compound & symmetry & system & method & lowest optical phonon at the zone centre (negative if imaginary) [cm⁻¹] \\
\hline
Cs2NaCaF6 & Fm-3m & at 6 GPa & PBEsol & 42.58 \\
HfNi$_4$Al$_3$ & P4/mmm, tetragonal & - & PET-OMat-S (machine-learned potential) & 99.40 \\